Simulation summary

orthorhombic tridymite (SiO2) in C2221, -1% uniaxial strain along [010] / non-SCC DFTB (tight binding) / energy relative to the unstrained cell 0.303 meV/atom / uniaxial stress, positive in tension -0.665 GPa
V2MnCoAs2 in R3m, -4.5% biaxial strain in the (11-20) plane, other dimensions held / GGA-PBE / energy relative to the unstrained cell 84.93 meV/atom / mean in-plane stress, positive in tension -24.07 GPa
TaSiC2 in P63mc, no. 186, (0001) biaxial strain, ε = +0.75% / PET-MAD-S 1.6 (machine-learned potential) / energy relative to the unstrained cell 1.705 meV/atom / mean in-plane stress, positive in tension 2.825 GPa
LiCaGaAs2 in P3m1, no. 156, (0001) in-plane biaxial strain of -3.6%, no out-of-plane cell relaxation / PBE+D3 / energy relative to the unstrained cell 23.58 meV/atom / mean in-plane stress, positive in tension -5.408 GPa
Pt7NiGe4Si4 in Pm, no. 6, (001) biaxial strain, ε = +1% / SevenNet-l3i5 (machine-learned potential) / energy relative to the unstrained cell 1.130 meV/atom / mean in-plane stress, positive in tension 1.139 GPa
NbO2 in C2/m, -3% uniaxial strain along [001] / PET-OMAD-S (machine-learned potential) (remark: doubtful: it relaxed to a cell whose proportions differ from the given one's by over 8%) / energy relative to the unstrained cell -1.003 meV/atom / uniaxial stress, positive in tension -4.375 GPa
NiFe in Fmmm, no. 69, under uniaxial strain of -1% in the [100] direction / SevenNet-0 (machine-learned potential) / energy relative to the unstrained cell 0.443 meV/atom / uniaxial stress, positive in tension -1.318 GPa
Mg3GaAlO6 in R3m, no. 160, under uniaxial strain of +1% in the [0001] direction / r²SCAN / energy relative to the unstrained cell 0.766 meV/atom / uniaxial stress, positive in tension 2.276 GPa
Na3PaF8 in I4/mmm, +1.2% uniaxial strain along [001] / r²SCAN / energy relative to the unstrained cell 0.554 meV/atom / uniaxial stress, positive in tension 1.111 GPa
Mo2S3Te in P3m1, no. 156, uniaxially strained by +1.5% along [0001], zero transverse strain / PET-OMat-S+D3(BJ) (machine-learned potential) / energy relative to the unstrained cell 0.718 meV/atom / uniaxial stress, positive in tension 0.760 GPa
TiGeO4 in P-421m, no. 113, (001) biaxial strain, ε = -0.75% / r²SCAN / energy relative to the unstrained cell 1.572 meV/atom / mean in-plane stress, positive in tension -2.995 GPa
zinc-blende indium arsenide, under uniaxial strain of +0.75% in the [111] direction / GGA-PBEsol / energy relative to the unstrained cell 0.387 meV/atom / uniaxial stress, positive in tension 0.627 GPa
Ba3ZrTi2O9 in P4/mmm, no. 123, (001) in-plane biaxial strain of +1%, no out-of-plane cell relaxation / rigid-ion Morse (force field) / energy relative to the unstrained cell 3.149 meV/atom / mean in-plane stress, positive in tension 3.628 GPa
InFe3O6 in R3, no. 146, (0001) biaxial strain, ε = -2% / SevenNet-l3i5 (machine-learned potential) / energy relative to the unstrained cell 8.700 meV/atom / mean in-plane stress, positive in tension -6.200 GPa
SnCSi2O8 in C2, no. 5, (001) in-plane biaxial strain of -2.25%, no out-of-plane cell relaxation / PBEsol0 (remark: doubtful: it includes the strain energy of another functional's geometry) / energy relative to the unstrained cell -4.527 meV/atom
GeC in P3m1, -1.5% biaxial strain in the (0001) plane / GFN1-xTB (tight binding) / energy relative to the unstrained cell 6.898 meV/atom / mean in-plane stress, positive in tension -6.088 GPa
Sc5In2N7 in C2/m, no. 12, (010) biaxial strain, ε = -0.8% / GGA-PBEsol / energy relative to the unstrained cell 2.221 meV/atom / mean in-plane stress, positive in tension -3.662 GPa
FePtPdNi in Pmm2, +3.6% biaxial strain in the (001) plane / EAM (force field) / energy relative to the unstrained cell 11.46 meV/atom / mean in-plane stress, positive in tension 3.232 GPa
27R-silicon carbide, under uniaxial strain of +1.5% in the [1-100] direction / GGA-PBE / energy relative to the unstrained cell 3.309 meV/atom / uniaxial stress, positive in tension 6.781 GPa
AgCuAl in P3m1, no. 156, under uniaxial strain of -2.4% in the [0001] direction / EAM (force field) / energy relative to the unstrained cell 3.998 meV/atom / uniaxial stress, positive in tension -3.419 GPa
Hf2Si3C5 in P3m1, no. 156, (11-20) biaxial strain, ε = +3% / PET-OMAD-S+D3(BJ) (machine-learned potential) / energy relative to the unstrained cell 27.02 meV/atom / mean in-plane stress, positive in tension 11.36 GPa
Co5Cu3 in P-6m2, no. 187, (0001) biaxial strain, ε = +2.4% / SevenNet-l3i5 (machine-learned potential) / energy relative to the unstrained cell 13.21 meV/atom / mean in-plane stress, positive in tension 7.713 GPa
trigonal selenium, (10-10) biaxial strain, ε = -2.4% / PBE+D3 / energy relative to the unstrained cell 5.458 meV/atom / mean in-plane stress, positive in tension -1.407 GPa
thorium hexaboride in Pm-3m, no. 221, (001) biaxial strain, ε = +1.6% / MACE-MPA-0 (machine-learned potential) / energy relative to the unstrained cell 7.075 meV/atom / mean in-plane stress, positive in tension 6.918 GPa